{"formula": "Sr3Al2P4", "sg": "C2/c, monoclinic", "case": "at 600 K", "xc": "r2SCAN meta-GGA", "lattice thermal conductivity [W/(m K)]": 1.3, "isotopically pure lattice thermal conductivity [W/(m K)]": 1.3, "lattice thermal conductivity in 100 nm grains [W/(m K)]": 1.0, "lattice thermal diffusivity [mm²/s]": 0.83, "isochoric heat capacity [MJ/(m³ K)]": 1.62, "heat capacity weighted anharmonic linewidth percent of frequency": 3.7}